crystal & case & method & remark & atomic s spin population ρs in the PAW sphere [electrons] & p spin population ρp inside the atom's PAW sphere [electrons] & d-orbital spin population in the atom's PAW sphere [electrons] \\
\hline
InGaZnO₄ in a low-density amorphous state at 5.53 g/cm³ & Ga atom (neighbours O at 1.84, 1.86 and 1.91 Å; nearest metal Zn at 2.70 Å; 1.58 Å from the defect) with the most spin in its sphere at an O vacancy (charge +1; the missing O was bonded to 2 Ga and 3 Zn; nearest metals Ga at 1.6 Å, Zn at 2.3 Å, Zn at 2.4 Å, Ga at 2.4 Å and Zn at 2.4 Å) & DFT (r2SCAN) & a learned potential made the glass; this form is never the stable one in HSE06 & 0.083 & 0.079 & 0.015 \\